Simulation summary

* Nb3Cr (space group R-3m): r²SCAN universal anisotropy index 0.39
* Rb2PbHg2Te4 (space group C2/m): r2SCAN+rVV10 field gradient Vzz (Hg) 19.0 ×10²¹ V/m², field gradient's asymmetry (Hg) 0.80, quadrupole coupling size (Hg) 178 MHz, highest NQR line (Hg) 98.1 MHz
* RaOs2F12 (space group P-1), 189Os Mössbauer spectrum: r2SCAN+rVV10 quadrupole coupling (Os) -1.69 mm/s, field gradient Vzz (Os) -2.37 ×10²¹ V/m², field gradient's asymmetry (Os) 0.75
* CoPt3 (space group P4/mmm): r2SCAN + SOC orbital moments (spins along c, Co) 0.085 μB, orbital moments (spins along a, Co) 0.045 μB
* m-lanthanum orthoniobate, F replacing O (F_O), Wyckoff position 8f (0.15, 0.29, 0.66): r2SCAN with HSE06 band edges transition level below conduction band (+1/0) 0.99 eV, transition level below conduction band (0/-1) 0.56 eV
* Ba4Ga2O7 (space group P2_1/c), native Ba interstitial (Ba_i), in the growth limit that most favours this defect: r2SCAN with HSE06 band edges (remark: further charges may be stable) formation energy with Fermi level at valence band top (charge +2) -3.64 eV, formation energy with Fermi level at valence band top (charge 0) 4.32 eV
* Cr2NiRh2 (space group C2/m): r²SCAN Neel temperature 658 K, fastest magnon speed 120 km/s, slowest magnon speed 85 km/s
* Ba3Ni (space group Cmcm): r2SCAN+rVV10 resistivity times mean free path along worst axis 79.7 ×10⁻¹⁶ Ω m²
* BaLaIr (space group R-3m): r2SCAN+rVV10 field gradient Vzz (Ir) -4.88 ×10²¹ V/m², field gradient's asymmetry (Ir) 0.00, quadrupole coupling size (Ir) 96.3 MHz, highest NQR line (Ir) 48.1 MHz
* La2FeAgN (space group P4/mmm): r2SCAN + SOC magnetic anisotropy constant 0.064 MJ/m³, magnetic anisotropy energy 0.042 meV per magnetic atom
* Tl4Sc3NpSe8 (space group R-3m): r2SCAN+rVV10 mean Bader charge (Tl) 0.57 e, mean Bader charge (Sc) 1.80 e, mean Bader charge (Np) 1.77 e, mean Bader charge (Se) -1.18 e
* Ni5Pt6In (space group P2/m): r2SCAN + SOC orbital moments (spins along [−0.97 0 1], In) -0.004 μB, orbital moments (spins along b, In) -0.004 μB